First-principles data

KNaSc2Te4 (R-3m) | HSE | calculated minimum direct energy gap 2.19 eV
NaLi4TaO5 (C2/m) | HSE | calculated minimum direct energy gap 5.45 eV
HgRh2O4 (Fd-3m) | HSE | calculated minimum direct energy gap 2.39 eV
Na2Cr2O7 (C2/m) | r²SCAN | calculated minimum direct energy gap 2.82 eV
Ba2SrHf2O7 (I4/mmm) | PBE0 | calculated minimum direct energy gap 6.07 eV | density ρ 7.42 g/cc | energy relative to competing phases 34 meV/atom
VO(PO4) (P4/nmm) | r²SCAN+rVV10 | calculated minimum direct energy gap 1.97 eV
BaMg4SnAs2 (R-3m) | HSE | calculated minimum direct energy gap 0.79 eV
LaI3 (P63/m) | HSE | calculated minimum direct energy gap 3.29 eV
KTlAg2S2 (P4/nmm) | HSE | calculated minimum direct energy gap 1.65 eV
tetragonal zircon BiVO4 (I41/amd) | HSE | calculated minimum direct energy gap 3.67 eV
Cs6PtTe2 (Fm-3m) | GGA-PBE | calculated minimum direct energy gap 1.42 eV
Na3Ba2V2Se8 (P-4) | r²SCAN | calculated minimum direct energy gap 0.40 eV
Li2AgO2 (C2/m) | HSE | calculated minimum direct energy gap 2.27 eV | density ρ 4.93 g/cc
Ag4SiO4 (I-4m2) | HSE | calculated minimum direct energy gap 2.67 eV
KSi2BS6 (C2) | HSE | calculated minimum direct energy gap 2.97 eV
KGeTaO5 (Pna21) | HSEsol | calculated minimum direct energy gap 5.77 eV | density ρ 5.08 g/cc | energy relative to competing phases -2 meV/atom